First-principles data

According to DD-PBE0 on HSE06 geometries, O on P's site next to Si on Ga's site in zinc-blende GaP (F-43m) (charge +1, spin 1/2, about Cs symmetry, nucleus: P with 4 Ga at 2.33 to 2.37 Å, 2.33 Å from the atom with the most spin, mean of 2 alike) (remark: this charge is never the stable one; the isotropic part lacks core polarization) has an A_iso(³¹P) of 43.2 MHz and a dipolar ³¹P hyperfine coupling T (A∥ = A_iso + 2T) of 10.6 MHz.
According to DD-PBE0 on HSE06 geometries, the (N_P–V_P) defect complex in ZB indium monophosphide (charge 0, spin 1/2, about C1 symmetry, nucleus: P with 4 In at 2.54 to 2.64 Å, 2.64 Å from the atom with the most spin, mean of 2 alike) (remark: this charge is never the stable one; the isotropic part lacks core polarization) has an A_iso(³¹P) of 168 MHz and a dipolar ³¹P hyperfine coupling T (A∥ = A_iso + 2T) of 19.9 MHz.